- wurtzite MgS (P63mc): GGA-PBEsol algebraically smallest principal piezoelectric strain constant under a polar-axis field -7.8 pC/N, maximum thickness-shear mode (TSM) coupling k² 12.7 %, highest e31,f of a substrate-clamped film 0.66 C/m2, max. harvester FoM e31,f²/ε 6.2 GPa
- Mo2Ag5Zn13 (R-3m): r²SCAN enthalpy of formation 0.0 eV atom⁻¹
- K3TeO4F (P-43m): r²SCAN enthalpy of formation -1.8 eV atom⁻¹
- Ba2MoO5 (P4mm): r²SCAN, for one domain at 0 K absolute value of the piezoelectric charge constant d_33 along the c axis 22.6 pC/N
- RbF3 (Cmcm): r²SCAN+rVV10 calculated minimum direct band gap 2.59 eV
- TcOsAl2 (P4/mmm): r²SCAN calculated band gap 0.0 eV
- vacancy-ordered double perovskite cesium zirconium chloride: r²SCAN enthalpy of formation -2.3 eV atom⁻¹; vs observed: formation enthalpy -1992 kJ/mol (298 K)
- ordered Mg1.5Hg0.5Rh (P4/mmm): r²SCAN electrical resistivity due to phonon scattering at 300 K in the direction of highest conductivity, calculated with r²SCAN 6.90 μΩ cm
- Cr2TcAlSi5 (I4mm): r²SCAN calculated density 5.58 g cm⁻³, energy relative to competing phases 23 meV per atom, cohesive energy per atom 4.84 eV atom⁻¹
- yttrium orthoaluminate (R-3c): r²SCAN net magnetization 0.0 μ_B/atom
- ordered Ba0.75Ca0.25TiO3 (Amm2): r²SCAN enthalpy of formation -3.4 eV atom⁻¹
- SnSeS (R-3m): rev-vdW-DF2 calculated density 5.04 g cm⁻³
- CsCdP (Cmcm): HSE calculated band gap 1.2 eV
- Lu2AgBiTe2 (P-3m1): HSE calculated band gap 0.4 eV
- zinc tetracyanonickelate (P42/mcm): r²SCAN atomic volume 18 Å³/atom
- Li7TlSe2 (I4/mmm), wavelength: 633, thickness: 10: GGA-PBE smallest principal value of ħω_p 0.25 eV, transparency bandwidth above the lowest plasmon energy 0.30 eV, reflectance (633 nm) 33 %, −Re(ε)/Im(ε) at a wavelength of 633 nm 0.00, L* 66, CIELAB red–green component -2